Computed values

hcp titanium; revPBE; D(E) averaged from about 0.2 eV below to about 0.2 eV above E_F 1.101 states/eV per atom
Sb2OTe2 (space group P4/nmm); DFT-LDA (remark: doubtful); D(E) averaged from about 0.2 eV below to about 0.2 eV above E_F 0.061 states/eV per atom
InCuAsCl (space group I212121, #24), +1.2% biaxial strain in the (001) plane; PET-MAD-S 1.6 (machine-learned potential); atomic volume 25 Å3/atom
CdHgS2 (space group P3m1); DFT (PBEsol); theoretical band-gap energy 0.2 eV
ordered Ga0.5Al1.5BN3 (space group P3m1, #156); HSE06@PBE; theoretical band-gap energy 3.6 eV
ordered Ca3AsCl1.5Br1.5 (space group P4mm, #99); DFT (PBEsol); formation energy -2.0 eV per atom
NiMnFe (space group Fmm2, #42), +1% uniaxial strain along [100]; PET-OMat-S (machine-learned potential); energy relative to the unstrained structure 0.217 meV per atom; tension-positive uniaxial stress 0.681 GPa
PtPdSe4 (space group P21/c), +2% uniaxial strain along [001]; rev-vdW-DF2; lattice parameter a 7.605 angstrom; b lattice parameter 5.797 angstrom; c-axis length 6.033 angstrom; ρ_calc 7.711 g/cm3; mean nearest-neighbor separation 2.457 angstrom; min. Pt–1NN distance 2.471 angstrom